{"compound": "Cd3Sn3Se5Te", "space_group": "C2/m", "method": "r2SCAN", "calculated density [g/cm³]": 6.502, "average nearest-neighbor distance [Å]": 2.897, "cell length a [Å]": 13.27, "length of lattice vector b [Å]": 5.901, "lattice parameter c [Å]": 8.385, "cell angle beta (conventional cell) [degrees]": 108.9}
{"compound": "Ta3TiC4", "space_group": "Pm-3m", "method": "r2SCAN", "calculated density [g/cm³]": 12.14, "average nearest-neighbor distance [Å]": 2.219, "cell length a [Å]": 4.438, "⟨d⟩ from the Ti site to its 6 NNs [Å]": 2.219}
{"compound": "Co2Cu3Ni3", "space_group": "Pm", "method": "r2SCAN", "calculated density [g/cm³]": 9.186, "average nearest-neighbor distance [Å]": 2.452, "cell length a [Å]": 4.982, "length of lattice vector b [Å]": 3.540, "lattice parameter c [Å]": 5.457, "cell angle beta (conventional cell) [degrees]": 114.5}
{"compound": "ScSbS", "space_group": "P4/nmm", "method": "r2SCAN", "calculated density [g/cm³]": 5.045, "average nearest-neighbor distance [Å]": 2.641, "cell length a [Å]": 3.992, "lattice parameter c [Å]": 8.210, "⟨d⟩ from the Sb site to its 4 NNs [Å]": 2.823}
{"compound": "C10H6Br2N2O4", "space_group": "P-1", "method": "HSE06+D3", "calculated density [g/cm³]": 2.053, "average nearest-neighbor distance [Å]": 1.223, "cell length a [Å]": 5.183, "length of lattice vector b [Å]": 5.837, "lattice parameter c [Å]": 10.51, "Br-site bond distance averaged over the first neighbor shell [Å]": 1.869}
{"compound": "Zr3P", "space_group": "I-4", "method": "r2SCAN", "calculated density [g/cm³]": 6.376, "average nearest-neighbor distance [Å]": 2.715, "cell length a [Å]": 10.90, "lattice parameter c [Å]": 5.338, "⟨d⟩ from the P site to its 9 NNs [Å]": 2.789}
{"compound": "Re2SnS6", "space_group": "P3m1", "method": "r²SCAN+D3(BJ)", "calculated density [g/cm³]": 6.476, "average nearest-neighbor distance [Å]": 2.451, "cell length a [Å]": 3.375, "lattice parameter c [Å]": 17.77, "⟨d⟩ from the Re site to its 6 NNs [Å]": 2.407}
{"compound": "Pb2CrWO6", "space_group": "Fm-3m", "method": "r2SCAN", "calculated density [g/cm³]": 10.03, "average nearest-neighbor distance [Å]": 2.133, "cell length a [Å]": 7.907, "⟨d⟩ from the Cr site to its 6 NNs [Å]": 1.990}